Computed values

Compound, System, Functional, Remark, "Adsorption energy, with more negative values meaning stronger binding [eV]", Change in E_ads with respect to the pristine surface (positive = less strongly bound) [eV]
RuF5 adsorbed on Ru(0001) precovered with 11.8 F per nm², 1.02 nm² cell, optB88-vdW//rev-vdW-DF2, the same calculation in rev-vdW-DF2 missed its lab check on clean surfaces; an adsorbed state may be short-lived, -0.33, 4.18